DFT results

Compound, Case, Functional, Remark, Thermochemical onset at 0 K [eV]
gas-phase dissociative ionization e⁻ + BMe2(SMe) → BMe2 + SMe⁺ + 2 e⁻, -, B2GP-PLYP-D3(BJ)//ωB97X-D3(BJ), not checked against measurements, 13.62
gas-phase dissociative ionization e⁻ + PhEt → C8H9 (SMILES C[CH]c1ccccc1) + H⁺ + 2 e⁻, parent molecule: ethylbenzene, B2GP-PLYP-D3(BJ)//ωB97X-D3(BJ), this method's mean absolute error is over its lab check's limit; spin-contaminated, 17.34
the gas-phase dissociative ionization e⁻ + SbEtCl2 → SbCl2⁺ + C2H5 + 2 e⁻, -, B2GP-PLYP-D3(BJ)//ωB97X-D3(BJ), not checked against measurements, 10.65
TeO₂Br⁻ formation by electron attachment to gas-phase TeO₂Br₂ with loss of a neutral bromine atom, -, ωB97M-V//ωB97X-D3(BJ), not checked against measurements, -2.83
electron-impact ion-pair formation from gas-phase AgCl(N₂) giving Ag(N₂)⁺ and Cl⁻, -, CCSD(T)//ωB97X-D3(BJ), not checked against measurements, 7.07
gas-phase dissociative ionization e⁻ + HMe-amd → Me-amd⁺ (rearranged) + H + 2 e⁻, "parent molecule: N,N'-dimethylacetamidine", CCSD(T)//ωB97X-D3(BJ), -, 12.28
gas-phase dissociative ionization e⁻ + Se(NMe2)(OH) → Se(NMe2)⁺ + OH + 2 e⁻, -, B2GP-PLYP-D3(BJ)//ωB97X-D3(BJ), not checked against measurements, 10.16
electron-attachment-induced cleavage of vapor-phase TaO₂I into neutral TaO₂ and the atomic iodine anion, -, ωB97M-V//ωB97X-D3(BJ), not checked against measurements, 0.25
the gas-phase dissociative electron attachment e⁻ + VF3 → VF2 + F⁻, -, B2GP-PLYP-D3(BJ)//ωB97X-D3(BJ), not checked against measurements, 1.72
gas-phase dissociative electron attachment e⁻ + GeCl(NMe2)2 → Ge(NMe2)2 + Cl⁻, -, ωB97M-V//ωB97X-D3(BJ), not checked against measurements, -1.39
the gas-phase ion-pair formation e⁻ + SeCl(NMe2) → Se(NMe2)⁺ + Cl⁻ + e⁻, -, CCSD(T)//ωB97X-D3(BJ), not checked against measurements, 6.62
gas-phase dissociative electron attachment e⁻ + HfF(NMe2)2 → HfF(NMe2)⁻ + NMe2, -, r2SCAN-D4//ωB97X-D3(BJ), not checked against measurements, 3.46